A surface O atom (bonded to Si, and to Si of the adsorbate; 0.3 Å below the adsorbate-free surface's top heavy atom; one of 2 alike) beside the adsorbed product of the step O-H* + O-Si(nPr)(OMe)2* → (O)2Si(nPr)(OMe)* + MeOH (earlier: Si(nPr)(OMe)3 binds at O-H and loses OMe as MeOH) on a-SiO2 functionalized with OH at 4.1 groups/nm² (coverage 0.69 per nm²) was studied in r²SCAN+rVV10 (remark: one small patch, and a learned potential made the glass; the surface is metastable, as it has a lower form; the product may have lower forms), where its bond length d(O-Si) equals 1.62 Å and its oxygen–silicon bond distance to the adsorbate equals 1.63 Å.
Within HSE06 on r²SCAN geometries, an O atom (bonded to 2 Ga and 1 Zn; 2.90 Å from the defect) at an O vacancy holding two H (charge +2; as one H on metal and a hydroxyl; the missing O was bonded to 1 In, 1 Ga and 2 Zn; nearest metals Zn at 1.8 Å, Zn at 2.0 Å, Ga at 2.2 Å, In at 2.9 Å and Zn at 3.3 Å) in amorphous In-Ga-Zn-O (In:Ga:Zn = 2:1:2) (remark: such values missed their lab check; a learned potential made the glass) is found to have a NQCC C_Q for ¹⁷O of 5.08 MHz.
Within CCSD(T)//ωB97X-D3(BJ), cleavage of the SiF2I–Cl bond in gas-phase SiF2ClI (remark: not checked against measurements) is found to have a bond dissociation energy at 0 K of 4.79 eV.
Within PBE0-D3(BJ)/SMD//B3LYP-D4, the aqueous cleavage of the Si-O bond of SiF3-OSi(OH)2F (a cluster model of SiO2) by OH⁻ (3 further explicit waters, etchant at 1 mol/L, an alternative to the lowest path found, associative path) (remark: this method missed its lab check; the vibrations don't confirm a saddle) is found to have a Gibbs energy of activation at 25 °C taken as the largest increase from the reactants or any preceding minimum of 71.1 kJ mol⁻¹.
a Si vacancy near the interface of pseudomorphic Si0.5Ge0.5 on Si(001) (2.1 Å into the Si0.5Ge0.5 from interface 1, at a site bonded to 2 Ge + 2 Si) was studied in HISS (remark: one site in one model; shallow levels aren't counted; a nearby site is lower; a lower state of another sort isn't counted), where its equilibrium charge state with EF = E_VBM of Si0.5Ge0.5 equals 0.00 e and its favored charge state under n-type-limit conditions, EF = EC of Si0.5Ge0.5 equals -2 e.
A Hf atom (bonded to 6 O at 2.01 to 2.81 Å; 2.0 Å from the defect's centre; 4.8 Å into the amorphous HfO2 from the interface) at an O vacancy (charge 0; 5.5 Å into the amorphous HfO2 from the interface) in a stack of a-HfO2/a-SiO2 stack was studied in HSE06 ΔSCF (remark: atoms' shifts narrowly missed their lab check; one small model of the interface; the frozen core made Hf's shifts 21% too large in test molecules), where its Hf 4f chemical shift from the average binding energy in the bulk-like region of the amorphous HfO2 in the absence of the defect equals -1.23 eV.
Ag on Ge's site in diamond-cubic Ge (Fd-3m) (net spin 1 μB at charge -2 and 0 μB at charge -3) was studied in r2SCAN (remark: one charge would lose its carrier to a band; the carrier changes its orbital on the way; such barriers missed their lab check, and real ones can be far lower), where its Marcus barrier for electron capture in charge state -2 equals 0.28 eV and its Marcus hole-capture barrier, q = -3 equals 1.52 eV.
Within PBE0-D3(BJ)//ωB97X-D3(BJ), the gas-phase dissociative electron attachment e⁻ + NiCl2(thf) → NiCl(thf) + Cl⁻ (thf: tetrahydrofuran) (remark: not checked against measurements) is found to have a minimum energy thermochemically required for the reaction at 0 K of -0.12 eV.
F at the Σ75 (3 -4 0)/(2 -11 10) 52.2° asymmetric GB in CsCl-type NiAl (lowest arrangement found, 3.25 solute atoms per nm²) was studied in r2SCAN (remark: the solute changed the boundary's structure; a lower structure may exist), where its min. F-Al interatomic distance, d_min equals 1.76 Å and its Voronoi volume averaged over the fluorine impurity atoms equals 13.2 Å3.
Within transition-state theory on rev-vdW-DF2//r²SCAN+rVV10, the reaction MoCp2H2 → MoH2(C5H5)* + C5H5* (MoCp2H2 = bis(cyclopentadienyl)dihydridomolybdenum) at a full inhibitor layer of bis(dimethylamino)dimethylsilane (bound by SiMe2(NMe2)2 → SiC4H12N* + C2H6N*; 1.1 per nm²) on clean TiN (100) facet (1.78 nm² cell, gas at 10 Pa) (remark: not checked against measurements; with estimated vibrations) is found to have a log10(k_−1/s⁻¹) for the reverse step at 250 °C of -4.2 and a log10 of the reaction probability at 250 °C of -24.0.
Within r2SCAN, an O atom (bonded to 3 In and 1 Zn; 3.22 Å from the defect) at an O vacancy holding one H (charge +1; as H on metal; the missing O was bonded to 2 In and 1 Ga; nearest metals Ga at 1.8 Å, In at 2.3 Å, In at 2.4 Å, Ga at 3.3 Å and In at 3.4 Å) in InGaZnO4 in a low-density amorphous state at 5.24 g/cm³ (remark: not checked against measurements; a learned potential made the glass; without the cell's charged background, about 0.2 eV higher per unit of positive charge; with the core hole its sign may differ) is found to have an initial-state O 1s core-level shift (CLS) from the mean O binding energy in the defect-free film of 0.51 eV and an O 1s binding energy shift in the initial-state approximation, relative to the same atom without the defect of 0.05 eV.
a freestanding rutile-type TiO2 (P42/mnm) nanosheet with (101) faces and a thickness of 6 cation layers (2×1 cell, with 5 HF taken up on each face per 50 Å² cell) was studied in r²SCAN+rVV10 (remark: not checked against measurements; some molecules are loosely bound and turn easily; sensitive to the arrangement of H; the k-mesh can miss a band edge), where its bulk-referenced electron affinity (average of the two surfaces) equals 5.41 eV.
Slip by 1/3[1-100] on (0001) in GaN (P63mc) (in the glide set, under 3% compressive strain along the plane's normal, counting the work against that constant stress) was studied in LDA on r²SCAN geometries (remark: not checked against measurements), where its unstable stacking-fault energy, relaxed only along the normal equals 2192 mJ/m² and its GSFE at full slip (normal relaxation only) equals 49.4 mJ/m².
Within harmonic transition-state theory on r²SCAN+rVV10//rev-vdW-DF2, the reaction Nb(CH3NCH2)(N(CH3)2)4* → Nb(N(CH3)2)4* + CH3NCH2* on Si-terminated NbSi2(10-12) (remark: the same calculation in rev-vdW-DF2 missed its lab check on barriers; the barrier may be far too high, as the path may not begin at the reactant's lowest pose) is found to have a log10(kf/s⁻¹) at 200 °C of 6.3, a log10(kf/s⁻¹) at 300 °C of 7.5, a log10(kf/s⁻¹) at 400 °C of 8.3 and a log10 of the reverse reaction rate per site in s⁻¹ at unit coverages and 300 °C of -3.9.
Within PBEsol ΔSCF on r²SCAN+rVV10 geometries, a surface Co atom (bonded to 9 Co, and to Mo of the adsorbate; 0.1 Å below the adsorbate-free surface's top heavy atom) beside the adsorbed product of the step MoO2Cl* → MoO2* + Cl* (earlier: MoO2Cl2 dissociates at its bond to Cl) on clean (0001) surface of cobalt (coverage 1.19 per nm²) (remark: its lab check passed, but had no case like this; its calibration, in a metal, may not carry over; the product may have lower forms; about the mean of a spin-split line) is found to have a Co 2p3/2 BE (vs. EF, one-point calibration to experiment) of 778.44 eV.
gaseous RuI(CO)3⁻ (singlet, anion of: tricarbonyliodoruthenium) was studied in ωB97X-D3(BJ), where its distance between the ruthenium and iodine atoms equals 2.682 Å, its shortest centre–ligand Ru–C bond distance equals 1.828 Å, its longest center-to-ligand Ru–C distance equals 1.899 Å, its smallest angle subtended at ruthenium by two bonded carbon atoms equals 90 deg, its widest C–Ru–C angle equals 144 deg and its smallest C–Ru–I valence angle equals 93 deg.
Within r²SCAN ΔSCF on r²SCAN+rVV10 geometries, a Si atom (in C6H15NSi; bonded to H and N, and to 2 Ru and Al of the surface) of reacted SiH3(NiPr2) (split into C6H15NSi (on Al and Ru) and 2 × H (on Ru)) on clean (110)-oriented RuAl surface (coverage 1.00 per nm²) (remark: its lab check passed, but had no case like this; other products may be lower) is found to have a Si 2p3/2 BE (vs. EF, one-point calibration to experiment) of 99.77 eV.
Within PBEsol, Ce-substituted Pca2₁ ZrO2, 6.25% of cation sites ((111) film at 0% biaxial strain, one quasi-random Zr30Ce2O64 cell, uniform polarization reversal with oxygen crossing the cation planes, through Pbcm) (remark: the same calculation in r2SCAN+rVV10 missed its lab check; real films switch at far lower fields) is found to have an intrinsic coercive field for forward switching, from the steepest slope of the energy path of 14.1 MV/cm and an intrinsic switching field from the maximum slope of the energy path, backward of 14.1 MV/cm.
A Zn atom (neighbours O at 1.93, 2.02, 2.04, 2.05 and 2.28 Å; nearest metal Ga at 2.67 Å; 5.21 Å from the defect) at an O vacancy holding one H (charge 0; as H on metal; the missing O was bonded to 1 In, 1 Ga and 1 Zn; nearest metals In at 1.9 Å, Zn at 2.1 Å, Ga at 2.3 Å, In at 3.3 Å and In at 3.4 Å) in amorphous In-Ga-Zn-O (In:Ga:Zn = 2:3:1) was studied in LAK on r²SCAN geometries (remark: a learned potential made the glass; it may ionize in a larger cell; this form is never the stable one in HSE06), where its Ns↑ − Ns↓ in the atom's PAW sphere equals 0.003 electrons, its atomic p spin population (PAW sphere) equals 0.003 electrons and its atomic d spin population ρd within the PAW radius equals 0.001 electrons.
Within r²SCAN + Boltzmann transport with a constant relaxation time, SrRh2Ge2 (#139) (r2SCAN structure) (remark: this method missed its lab check on Hall coefficients for a constant mean free path; the mean Hall coefficient's sign depends on the scattering that is assumed) is found to have a low-field ordinary Hall constant at 295 K for a field applied along the a direction (positive if hole-like) of 4.82 ×10⁻¹⁰ m³/C, an ordinary weak-field Hall coefficient at 295 K with the field along the c axis (negative for electron-like carriers) of -4.32 ×10⁻¹⁰ m³/C and a direction-averaged ordinary low-field Hall coefficient RH at 295 K (negative for electrons) of 1.77 ×10⁻¹⁰ m³/C.
Ruthenium incorporated on the barium sublattice in tetragonal perovskite BTO was studied in DD-RSH-CAM (remark: the perfect host is probably unstable at 0 K; a charge may not be stable; a further charge may be stable; the carriers may be the host's own), where its upper limit of the stable charge-state range equals 6 e.
Within optB88-vdW//rev-vdW-DF2, chd adsorbed on Ru(10-15) (chd: 1,3-cyclohexadiene) (remark: the same calculation in rev-vdW-DF2 missed its lab check on binding energies) is found to have a ΔG_ads (harmonic approximation, 200 °C, 10 Pa) of -1.65 eV, a ΔG_ads (harmonic approximation, 300 °C, 10 Pa) of -1.37 eV and a ΔG_ads (harmonic approximation, 400 °C, 10 Pa) of -1.10 eV.
Within ωB97M-V//r²SCAN+rVV10, the reaction Al* + 3 F* + 2 SiBr4(g) → Al vacancy + AlFBr2(g) + 2 SiFBr3(g) at a top Al atom (originally bonded to 3 O and 3 F) on surface-fluorinated α-Al2O3(0001), 15.3 F nm⁻² (1.37 nm² cell) (remark: r2SCAN+rVV10 missed its lab check on which materials etch) is found to have an overall reaction energy per removed atom of 4.03 eV.
An O atom (bonded to 3 In at 2.01 to 2.21 Å) in amorphous In-Ga-O with In:Ga = 1:1 (defect-free, quenched sample 4) was studied in r²SCAN with semicore states (remark: such values missed their lab check; a learned potential made the glass), where its NQCC C_Q for ¹⁷O equals 5.82 MHz.
a van der Waals stack of 4 WS2 monolayers in AbA/CaC/BcB/CbC registry (sites lettered from the bottom, anions in capitals) was studied in LDA (remark: not checked against measurements), where its lattice constant (fixed at the monolayer value) equals 3.131 Å, its electrostatic potential offset between vacuum plateaus (top minus bottom) equals 158.8 mV and its out-of-plane 2D polarization (positive upward) equals 1.406 pC/m.
N at a subsurface interstitial site of Mo(110) (1.8 N atoms/nm², most stable site up to 2.15 Å deep) was studied in rev-vdW-DF2, where its N height above the topmost atoms of the clean surface equals -0.79 Å, its N–Mo nearest-neighbour distance equals 1.94 Å and its Bader net atomic charge Q(N) equals -1.41 e.
Within PBE0-D3(BJ)/SMD//B3LYP-D4 with 12 explicit outer waters, [Ni(H2O)6]²⁺ + C2H4NO2⁻ = [Ni(C2H4NO2)(H2O)4]⁺ + 2 H2O (aqueous) (ligand, in any protonation state: glycinate) (remark: the same calculation in ωB97M-V/SMD missed its lab check; the method's mean absolute error on like measurements is 2.2 log units) is found to have a log10 K_assoc at T = 25 °C of 10.1.
An O atom (bonded to 4 In at 2.10 to 2.37 Å) in amorphous In2O3 (a-In2O3) (defect-free, quenched sample 3) was studied in HSE06 on r²SCAN geometries (remark: such values missed their lab check; a learned potential made the glass), where its NQCC C_Q for ¹⁷O equals -3.21 MHz.
A C atom (bonded to H, O and 2 C; one of 3 alike) of gaseous triisopropoxoaluminium (Al(OiPr)3) (isolated molecule) was studied in PBEsol ΔSCF on r²SCAN+rVV10 geometries (remark: its lab check passed, but lacked some of these elements), where its vacuum-referenced C 1s core-level binding energy calibrated against one experimental peak equals 291.97 eV and its ΔBE(C 1s) vs. gas-phase CH4 (reference C bonded to 4 H) equals 1.13 eV.
gaseous IrCl2 (name: iridium dichloride) was studied in ωB97M-V without VV10//ωB97X-D3(BJ) (remark: not checked against measurements), where its static electronic polarizability (αxx + αyy + αzz)/3 equals 10.2 Å3.
Within r²SCAN+rVV10, the band of the bend of OH bonded to three Mg (the higher in wavenumber of 2 such; 4 modes per cell) at the reacting site after the step O-H* + HfCl4 → O-HfCl3* + HCl on hydroxylated MgO(111), with 13.1 bridging OH per nm² (0.9 nm² cell) (remark: not checked against measurements; the product may have lower forms) is found to have an absolute IR intensity A per cell (E-field perpendicular to the surface) of 72 km/mol.
Within r²SCAN-D4//ωB97X-D3(BJ), the reactant-side complex (gas-phase protolysis, AlF3 + HCl → AlClF2 + HF) (singlet) (remark: not checked against measurements) is found to have a relative enthalpy at 298 K (vs. separated reactants) of -52.2 kJ mol⁻¹.